Computed values

Q: What does PBEsol give for NbWIrO₉ (space group P3m1, trigonal)?
A: The calculated energy band gap is 0.00 eV.

Q: What does r2SCAN+rVV10 give for W₂C (space group R3̄m, rhombohedral)?
A: The formation energy per atom is 0.03 eV per atom.
In the lab, W2C (phase not stated) shows a formation enthalpy of -26.359 kJ/mol (298 K).

Q: What does r2SCAN give for PbGe₃ (space group R3m, rhombohedral)?
A: The lowest zone-center optical phonon frequency (negative if imaginary) is 28.77 cm⁻¹.

Task: estimate the r2SCANh result for BSe (space group Fmm2, orthorhombic).
Answer: calculated minimum direct band gap 3.965 eV

Task: estimate the r2SCAN+rVV10 result for MnNi (space group P4/mmm, tetragonal) (constrained to the MnCu lattice).
Answer: net magnetization 0.00 Bohr magnetons per atom

Q: What does HSE06 give for SnTiO₃ (space group P2₁/m, monoclinic)?
A: The calculated minimum direct band gap is 3.208 eV.

Task: estimate the PBE0+SOC result for Be2Zn3S4Se (space group I-4m2).
Answer: calculated energy band gap 4.50 eV

Q: What does DD-PBE0 give for orthorhombic BeSiN2 (space group Pna21) (at 5 GPa)?
A: The calculated energy band gap is 7.10 eV.

Q: What does HSE06 give for NiCd₂Zn₃O₆ (space group R3, rhombohedral)?
A: The maximum site-projected spin moment is 1.692 Bohr magnetons.

Task: estimate the OFR2 result for Ta₃NbTi₂C₆ (space group P3m1, trigonal).
Answer: DOS near E_F (about ±0.4 eV) 0.314 states/eV per atom

Task: estimate the AM05 result for B₄As₃P (space group P4̄3m, cubic).
Answer: birefringence (n_e − n_o) 0.000

Task: estimate the PBEsol result for Y3ScC2S2 (space group P3m1).
Answer: elastic stiffness c33 244.7 GPa, elastic stiffness c44 80.26 GPa, Poisson's ratio (Hill) 0.223, v_L (polycrystal) 6.874 km/s, isotropic aggregate V_S 4.103 km/s and Debye temperature from elastic constants 519.2 K

Q: What does SOGGA give for TiSiC₂ (space group R3m, rhombohedral) (+0.5% uniaxial deformation along [0001])?
A: The energy relative to the unstrained structure is 0.279 meV per atom and the uniaxial stress (tension positive) is 1.630 GPa.

Task: estimate the HISS result for Mg3Sc4Ti (space group P4/mmm).
Answer: DOS near E_F (about ±0.2 eV) 0.530 states/eV per atom

Q: What does PBEsol give for TaFeCoSi (space group F4̄3m, cubic)?
A: The formation energy per atom is -0.48 eV per atom.

Q: What does HSE06 give for CrFeB2 (space group Amm2) (remark: doubtful; without LO-TO splitting)?
A: The highest optical phonon frequency at Γ is 711 cm⁻¹.

Q: What does MACE-MPA-0 (machine-learned potential) give for K2AgAuTe2 (space group P-6m2) (remark: without LO-TO splitting)?
A: The highest optical phonon frequency at Γ is 144 cm⁻¹.

Q: What does PET-OMAD-S (machine-learned potential) give for ZrAuGe (space group P6̄m2, hexagonal)?
A: The elastic stiffness c44 is 63.22 GPa, the largest normal-mode wavenumber at the simulation cell's Brillouin-zone center is 224.7 cm⁻¹, the Poisson's ratio (Hill) is 0.344, the v_L (polycrystal) is 4.194 km/s, the isotropic aggregate V_S is 2.044 km/s and the Debye temperature from elastic constants is 260.9 K.

Q: What does MACE-MPA-0 (machine-learned potential) give for Ni₂AgZn (space group P4/mmm, tetragonal) (remark: doubtful: it relaxed to a cell whose proportions differ from the given one's by over 8%)?
A: The mean atomic volume is 13.2 Å³ per atom.

Task: estimate the PET-MAD-S 1.6+D3(BJ) (machine-learned potential) result for Sc₂CF₂ (space group R3̄m, rhombohedral) (biaxially strained by +0.75% in the (0001) plane).
Answer: lowest zone-center optical phonon frequency (negative if imaginary) 173.3 cm⁻¹

Q: What does HSE06 give for In₄AlAs₃Sb₂ (space group R3m, rhombohedral) (biaxially strained by +0.75% in the (0001) plane)?
A: The DOS near E_F (about ±0.2 eV) is 0.022 states/eV per atom, the energy relative to the unstrained structure is 1.142 meV per atom and the half-trace of the in-plane stress tensor (compression negative) is 0.810 GPa.

Task: estimate the AM05 result for NaPSe₃ (space group C2/m, monoclinic).
Answer: calculated minimum direct band gap 1.514 eV

Q: What does optB88-vdW give for Si₃GeS₆Se₂ (space group P1, triclinic)?
A: The formation energy per atom is -0.64 eV per atom.

Task: estimate the sX-LDA result for HfPdAgAl (space group F4̄3m, cubic).
Answer: DOS near E_F (about ±0.2 eV) 0.308 states/eV per atom and average Fermi velocity 6.374 10⁵ m/s

Task: estimate the BLYP result for MgCu3B (space group Pm-3m).
Answer: DOS near E_F (about ±0.2 eV) 0.309 states/eV per atom

Task: estimate the PBEsol result for CsRbSe (space group F4̄3m, cubic).
Answer: mean atomic volume 44.8 Å³ per atom

Task: estimate the PET-OMAD-S (machine-learned potential) result for Sc2S3 (space group C2/m).
Answer: G_VRH 40.52 GPa, Young's modulus (Voigt–Reuss–Hill average) 98.64 GPa, Poisson's ratio (Hill) 0.217, v_L (polycrystal) 6.091 km/s, isotropic aggregate V_S 3.661 km/s and Debye temperature from elastic constants 440.9 K

Q: What does MACE-MPA-0 (machine-learned potential) give for NbNi (space group Cmcm, orthorhombic) (remark: without LO-TO splitting)?
A: The highest optical phonon frequency at Γ is 208 cm⁻¹.

Task: estimate the r2SCAN+rVV10 result for GaCl2I (space group C2/m) (at 3 GPa).
Answer: calculated energy band gap 3.36 eV

Task: estimate the PBEsol result for GaAl₄AsSb₄ (space group R3m, rhombohedral) (biaxially strained by -3% in the (0001) plane) (remark: without LO-TO splitting).
Answer: highest optical phonon frequency at Γ 361 cm⁻¹

Task: estimate the r2SCAN result for Cu₅Pd (space group R32, rhombohedral).
Answer: DOS near E_F (about ±0.2 eV) 0.324 states/eV per atom

Task: estimate the PET-MAD-S 1.6 (machine-learned potential) result for Ba₂Cu₂STeSe (space group Cm, monoclinic) (biaxially strained by +2% in the (001) plane) (remark: without LO-TO splitting).
Answer: highest optical phonon frequency at Γ 257 cm⁻¹